Crystal, Symmetry, Case, Method, Calculated band-gap energy [eV], experimental value
Lu2AlGaO6, R3, -, GGA-PBE, 3.51, -
CaCl2, -, "(001) film, about 10 Å thick, with barium in place of the outermost calcium", HSE06@PBE, 5.33, -
α-quartz SiO2, P3121, -, GGA-PBE, 5.83, "band gap = 9.0 eV (quartz, approximate)"
Sb, -, "(10-11) film, thickness: approx. 11 Å", GGA-PBEsol, 0.00, -